Simulation summary

Within LDA, Au4PbSiP4 (Amm2) (remark: doubtful: the cell and its end members may not have kept one structure) is found to have a ΔH_mix relative to Au2PbP2 (Cmcm) and Au2SiP2 (Cmcm) of -13.25 meV/atom.